Simulation summary

formula; system; functional; remark; out-of-plane E-field in the film (negative if depolarizing) [MV/cm]
a shorted capacitor of wurtzite Al0.67Sc0.33N (0001) between Cu(111) electrodes; 8 cation planes thick, ordered alloy with zigzag chains of the rarer cation, fcc Cu strained to fit the film, abrupt single-domain model; r2SCAN+rVV10; not checked against measurements; -1.6